Computed values

Formula; Symmetry; Case; Theory; Remark; Result
YZrS₂; R-3m, rhombohedral; -; WC; -; "near-Fermi-level density of states (DOS, window half-width ≈ 0.2 eV) 0.483 states/eV per atom; ⟨vF⟩ 7.183 10⁵ m/s"
Cr₂GaC MAX phase; -; uniaxial strain ε = +3% along [1-100]; PW91; -; near-Fermi-level density of states (DOS, window half-width ≈ 0.2 eV) 0.887 states/eV per atom
BaSrMo2O6; P4/mmm; -; SCAN; doubtful; near-Fermi-level density of states (DOS, window half-width ≈ 0.2 eV) 0.353 states/eV per atom
Ru₃Cu₄Al₃; Pm, monoclinic; pressure: 5 GPa; DFT-PBEsol; -; near-Fermi-level density of states (DOS, window half-width ≈ 0.2 eV) 0.498 states/eV per atom
Ta₂ZrSi₆; C222, orthorhombic; -; DFT-PBE; -; near-Fermi-level density of states (DOS, window half-width ≈ 0.2 eV) 0.216 states/eV per atom
1T-TiTe₂; -; with the lattice vectors of ZrTe₂; PBE+D3(BJ); -; "near-Fermi-level density of states (DOS, window half-width ≈ 0.2 eV) 0.486 states/eV per atom; ⟨vF⟩ 3.594 10⁵ m/s; unscreened plasma energy averaged over polarisation directions 2.657 eV; intraband plasma energy for polarisation parallel to the basal plane 2.874 eV; ħω_p,c 2.159 eV; directionally averaged resistivity–mean free path product 29.70 10⁻¹⁶ Ω m²"
Fe6PtGe; P4/mmm; -; DFT-r2SCAN; -; "near-Fermi-level density of states (DOS, window half-width ≈ 0.2 eV) 0.747 states/eV per atom; spin polarization near EF -58.34 %; maximum site-projected spin moment 2.954 μ_B"
Hf4ZrN5; R-3m; +1% uniaxial strain along [11-20], other dimensions held; DFT-PBEsol; -; "near-Fermi-level density of states (DOS, window half-width ≈ 0.2 eV) 0.331 states/eV per atom; strain energy per atom 1.577 meV per atom; uniaxial stress σ (positive in tension) 4.654 GPa"